First-principles data

Formula, Space group, Functional, Theoretical density [g cm⁻³], Decomposition energy (negative if stable) [meV per atom], Energy of cohesion [eV atom⁻¹], Density of states at the Fermi level [per eV per atom]
tetragonal Ti₅Se₄, #87, r²SCAN, 5.63, -14, 4.90, 0.74